{"formula": "bilayer of GaSe-type Ga2SSe (S-Ga-Ga-Se from the bottom) on HfS2 in AbC BccB stacking", "case": "anion positions in capital letters, lowest plane first, strained to remove the lattice mismatch", "xc": "rev-vdW-DF2", "remark": "not checked against measurements; sensitive to the choice of valence shells", "energy relative to AbC AbbA stacking [meV per unit cell]": 15.26, "spacing of the atomic planes bounding the van der Waals gap [Å]": 3.119}
{"formula": "parallel bilayer of GaSe-type InS on ZrSe2 in AbC CaaC stacking", "case": "anion positions in capital letters, lowest plane first, strained to remove the lattice mismatch", "xc": "rev-vdW-DF2", "remark": "not checked against measurements; sensitive to the choice of valence shells", "energy relative to AbC AbbA stacking [meV per unit cell]": 85.77, "spacing of the atomic planes bounding the van der Waals gap [Å]": 3.605}
{"formula": "bilayer of GaSe-type Ga2SeTe (Se-Ga-Ga-Te from the bottom) on ZrSe2 with its upper layer shifted 5/6 of the cell's long diagonal from AbC CaaC stacking", "case": "letters read from the bottom, capitals for anions, all layers strained to one lattice, AbC AbbA stacking at 1/3", "xc": "r²SCAN+rVV10", "remark": "not checked against measurements", "energy relative to AbC AbbA stacking [meV per unit cell]": 55.38, "spacing of the atomic planes bounding the van der Waals gap [Å]": 3.560, "electrostatic potential offset between vacuum plateaus (top minus bottom) [mV]": 432.2}